Computed values

Task: estimate the DFT-r2SCAN result for ZrVSi (P4/nmm, no. 129) (remark: the magnetic order is undecided).
Answer: net magnetization 0.0 Bohr magnetons per atom

Task: estimate the DFT-r2SCAN result for Cr2Hg2C (P-3m1, no. 164).
Answer: net magnetization 0.0 Bohr magnetons per atom

Q: What does r2SCAN+rVV10 give for Al(NO3)2F (Pmn21)?
A: The net magnetization is 0.0 Bohr magnetons per atom.

Q: What does DFT-PBEsol give for Sr3NiPd8 (R3m, no. 160) (remark: the magnetic order is undecided)?
A: The net magnetization is 0.0 Bohr magnetons per atom.

Task: estimate the r2SCAN+rVV10 result for Ag2TaXeF11 (P1, no. 1).
Answer: net magnetization 0.0 Bohr magnetons per atom

Task: estimate the DFT-r2SCAN result for HfFeZn2 (R-3m, no. 166) (remark: the magnetic order is undecided).
Answer: net magnetization 0.1 Bohr magnetons per atom

Q: What does DFT-r2SCAN give for Ti3Mn2CuO (Imm2) (remark: the magnetic order is undecided)?
A: The net magnetization is 0.2 Bohr magnetons per atom.

Task: estimate the r2SCAN+rVV10 result for ScPtGe2As5 (P-1).
Answer: net magnetization 0.0 Bohr magnetons per atom

Task: estimate the DFT-r2SCAN result for Sr3Al5P (Amm2, no. 38).
Answer: net magnetization 0.0 Bohr magnetons per atom

Task: estimate the DFT-r2SCAN result for HfTi7 (P-6m2, no. 187).
Answer: net magnetization 0.0 Bohr magnetons per atom

Task: estimate the r2SCAN+rVV10 result for CuPt3CrS5 (P3m1).
Answer: net magnetization 0.3 Bohr magnetons per atom

Task: estimate the HSEsol result for RbScCl3 (P63/mmc).
Answer: net magnetization 0.0 Bohr magnetons per atom

Q: What does DFT-r2SCAN give for La3Y2Si5 (Cmcm) (remark: the magnetic order is undecided)?
A: The net magnetization is 0.0 Bohr magnetons per atom.

Task: estimate the r2SCAN+rVV10 result for Fe4S3 (Pmma).
Answer: net magnetization 0.0 Bohr magnetons per atom

Q: What does DFT-r2SCAN give for TiTa2AgZnSn2Ge (Cm, no. 8) (remark: the magnetic order is undecided)?
A: The net magnetization is 0.0 Bohr magnetons per atom.

Q: What does DFT-r2SCAN give for Tc3CN (P6_3mc, no. 186)?
A: The net magnetization is 0.0 Bohr magnetons per atom.

Q: What does DFT-r2SCAN give for Zn3(BO3)2 (R-3c, no. 167)?
A: The net magnetization is 0.0 Bohr magnetons per atom.

Q: What does DFT-r2SCAN give for Mn6RuSn (P4/m, no. 83)?
A: The net magnetization is 0.0 Bohr magnetons per atom.

Q: What does DFT-r2SCAN give for BaFe2GeSe6 (P2_12_12, no. 18)?
A: The net magnetization is 0.0 Bohr magnetons per atom.

Q: What does DFT-r2SCAN give for YCo3Ag3 (Cmcm, no. 63) (remark: the magnetic order is undecided)?
A: The net magnetization is 0.8 Bohr magnetons per atom.

Task: estimate the DFT-r2SCAN result for Y2PdAs2 (P6_3/mmc, no. 194).
Answer: net magnetization 0.0 Bohr magnetons per atom

Q: What does r2SCAN+U give for Li7GaCr6O14 (R-3, no. 148)?
A: The net magnetization is 0.0 Bohr magnetons per atom.

Q: What does r2SCAN+U give for Cr3O8 (P42/mcm)?
A: The net magnetization is 0.0 Bohr magnetons per atom.

Task: estimate the r2SCAN+rVV10 result for CoMnTa2Te4 (Pmn2_1, no. 31) (remark: the magnetic order is undecided).
Answer: net magnetization 0.5 Bohr magnetons per atom